Computed values

## WCl5···SiH3NHSiH3 reactant complex leading to W(N(SiH3)2)Cl4 and HCl in the gas phase, doublet; second reactant: a molecular model of an imide bridge; surface modeled: silicon nitride
ωB97X-D3(BJ) results
H–Cl distance (bond formed in the reaction): 2.56 Å
Mayer bond order (MBO) of the H–Cl bond created during the reaction: 0.00

## activated complex in the gas-phase protolytic reaction between SiCl4 and (CH3)3CNH2 that yields SiCl3NHC(CH3)3 and HCl, S = 0 pathway
ωB97X-D3(BJ) results
forming H–Cl bond length: 1.82 Å
Mayer bond order of the incipient H···Cl bond: 0.34

## transition state (WCl5 + SiF(OH)(OSiH3)2 → W(OSiF(OSiH3)2)Cl4 + HCl, gas phase), doublet path; second reactant: a molecular model of a silanol beside a fluoride; surface modeled: silica
ωB97X-D3(BJ) results
forming H–Cl bond length: 1.48 Å
Mayer bond order of the incipient H···Cl bond: 0.60

## formation of MoO(OH)ClF2 from MoO2F2 and HCl via gas-phase addition
ωB97X-D3(BJ) results
H–Cl distance in the product (broken bond): 3.16 Å
Mayer bond order of the broken H-Cl bond in the product: 0.00
product Mo-Cl bond length (bond formed by the reaction): 2.29 Å
MBO of the newly formed Mo–Cl bond in the product: 1.02
product H-O bond length (bond formed by the reaction): 0.97 Å
MBO of the newly formed H–O bond in the product: 0.94

## gas-phase reaction MoOCl4 + C6H5OH → MoO(OC6H5)Cl3 + HCl, second reactant: a molecular model of a phenolic hydroxyl; surface modeled: an oxidised carbon mask, or a resist
ωB97X-D3(BJ) results
length of the newly formed H–Cl bond in the second product: 1.28 Å
Mayer bond order of the second product's new hydrogen–chlorine bond: 0.99

## the transition state of the gas-phase silylation NiCl2 + SiH4 → Ni(SiH3)Cl + HCl, triplet path
ωB97X-D3(BJ) results
forming H–Cl bond length: 1.43 Å
Mayer bond order of the incipient H···Cl bond: 0.59

## activated complex in the gas-phase protolytic reaction between NiCl2 and HCOOH that yields Ni(HCOO)Cl and HCl, S = 1 pathway
ωB97X-D3(BJ) results
forming H–Cl bond length: 1.43 Å
Mayer bond order of the incipient H···Cl bond: 0.66

## reactant complex of the gas-phase protolysis MoOCl4 + (CH3)3CNH2 → MoO((CH3)3CNH)Cl3 + HCl, singlet state
ωB97X-D3(BJ) results
H–Cl distance (bond formed in the reaction): 2.77 Å
Mayer bond order (MBO) of the H–Cl bond created during the reaction: 0.00

## initial complex formed between SnCl2 and N2H4 in the gas phase before protolytic cleavage to Sn(NH2NH)Cl and HCl, singlet state
ωB97X-D3(BJ) results
H–Cl distance (bond formed in the reaction): 2.55 Å
Mayer bond order (MBO) of the H–Cl bond created during the reaction: 0.06

## transition state (MoCl5 + Si(OH)(CH3)(OSiH3)2 → Mo(OSi(CH3)(OSiH3)2)Cl4 + HCl, gas phase), doublet path; second reactant: a molecular model of a silanol beside a methyl; surface modeled: a low-k organosilicate
ωB97X-D3(BJ) results
forming H–Cl bond length: 1.49 Å
Mayer bond order of the incipient H···Cl bond: 0.59

## transition state (MoCl5 + Si(NH2)(OSiH3)3 → Mo(NHSi(OSiH3)3)Cl4 + HCl, gas phase), doublet path; second reactant: a molecular model of an amino group on oxide; surface modeled: silicon oxynitride
ωB97X-D3(BJ) results
forming H–Cl bond length: 1.40 Å
Mayer bond order of the incipient H···Cl bond: 0.71

## entrance-channel complex of the gas-phase MoCl5 + C6H5OH → Mo(OC6H5)Cl4 + HCl reaction, doublet; second reactant: a molecular model of a phenolic hydroxyl; surface modeled: an oxidised carbon mask, or a resist
ωB97X-D3(BJ) results
H–Cl distance (bond formed in the reaction): 2.69 Å
Mayer bond order (MBO) of the H–Cl bond created during the reaction: 0.00

## the product complex of the gas-phase silylation HfCl4 + SiHCl3 → Hf(SiCl3)Cl3 + HCl, singlet
ωB97X-D3(BJ) results
H–Cl distance (bond formed in the reaction): 1.30 Å
Mayer bond order (MBO) of the H–Cl bond created during the reaction: 0.89

## the transition state of the gas-phase reaction MoCl5 + SiF(OH)(OSiH3)2 → Mo(OSiF(OSiH3)2)Cl4 + HCl, doublet path; second reactant: a molecular model of a silanol beside a fluoride; surface modeled: silica
ωB97X-D3(BJ) results
forming H–Cl bond length: 1.48 Å
Mayer bond order of the incipient H···Cl bond: 0.60

## reactant complex of the gas-phase reaction HCl + Si(NH2)3 → H + SiCl(NH2)3, doublet; second reactant: a molecular model of a K centre, which is a threefold Si with an unpaired electron; surface modeled: silicon nitride
ωB97X-D3(BJ) results
hydrogen–chlorine distance for the bond that the reaction cleaves: 1.34 Å
Mayer bond order of the reaction's scissile H–Cl bond: 0.85
Si–Cl distance (bond formed in the reaction): 3.99 Å
Mayer bond order (MBO) of the Si–Cl bond created during the reaction: 0.00

## transition state of the gas-phase silylation TiCpCl3 + SiH4 → Ti(SiH3)CpCl2 + HCl, S = 0 pathway
ωB97X-D3(BJ) results
forming H–Cl bond length: 1.36 Å
Mayer bond order of the incipient H···Cl bond: 0.71

## activated complex in the gas-phase reaction between HCl and Si(OCH3)(OSiH3)3 yielding Si(OH)(OSiH3)3 and CH3Cl, singlet path; second reactant: a molecular model of a methoxy group; surface modeled: silica
ωB97X-D3(BJ) results
length of the breaking H–Cl bond: 1.93 Å
Mayer bond index of the breaking H···Cl bond: 0.19
length of the breaking C–O bond: 2.15 Å
Mayer bond index of the breaking C···O bond: 0.28
forming H–O bond length: 1.00 Å
Mayer bond order of the incipient H···O bond: 0.81

## transition state of the gas-phase reaction HCl + Si(NH2)3 → H + SiCl(NH2)3, doublet path; second reactant: a molecular model of a K centre, which is a threefold Si with an unpaired electron; surface modeled: silicon nitride
ωB97X-D3(BJ) results
length of the breaking H–Cl bond: 1.43 Å
Mayer bond index of the breaking H···Cl bond: 0.63
forming Si–Cl bond length: 2.50 Å
Mayer bond order of the incipient Si···Cl bond: 0.57

## product complex for the gas-phase protonolysis reaction PtCl2(CO)2 + HCOOH → Pt(HCOO)Cl(CO)2 + HCl, singlet state
ωB97X-D3(BJ) results
H–Cl distance (bond formed in the reaction): 1.31 Å
Mayer bond order (MBO) of the H–Cl bond created during the reaction: 0.91

## gas-phase abstraction reaction of H atoms with GeCl2 to give GeCl and HCl
ωB97X-D3(BJ) results
length of the newly formed H–Cl bond in the second product: 1.28 Å
Mayer bond order of the second product's new hydrogen–chlorine bond: 0.99

## reactant complex of the gas-phase reaction HfCp2Cl2 + HOSiH2OSiH2OH → Hf(OSiH2OSiH2OH)Cp2Cl + HCl, singlet; second reactant: a molecular model of a pair of neighbouring silanols; surface modeled: silica
ωB97X-D3(BJ) results
H–Cl distance (bond formed in the reaction): 2.30 Å
Mayer bond order (MBO) of the H–Cl bond created during the reaction: 0.08